DFT results

1. SbO$_{5}$As [P4$_{1}$2$_{1}$2, #92]: r2SCAN energy of formation -1.37 eV per atom